Formula & Case & Theory & Remark & Electronic reaction energy [eV] & Reaction free energy with each gas at 1 bar (200 °C) [eV] & Reaction free energy with each gas at 1 bar (300 °C) [eV] & Reaction free energy with each gas at 1 bar (400 °C) [eV] \\
\hline
reaction Ni(EtCp)2(g) + 3/2 AlI3(g) → NiAl(s) + 1/2 AlI(g) + 7 C2H2(g) + 4 HI(g) & - & r²SCAN+rVV10//rev-vdW-DF2 & this method missed its lab check, putting depositions too far uphill & 21.09 & 13.29 & 11.91 & 10.51 \\
reaction Cu(hfac)(cod)(g) + 2 Al(C2H5)3(g) → CuAl2(s) + cod(g) + 3/5 CHCCHCCF2(g) + 6 C2H4(g) + 2 CO(g) + 1/2 H2(g) + 24/5 HF(g) & cod: 1,5-cyclooctadiene, hfac: hexafluoroacetylacetonate & r²SCAN+rVV10//rev-vdW-DF2 & this method missed its lab check, putting depositions too far uphill & 8.47 & -0.74 & -2.48 & -4.20 \\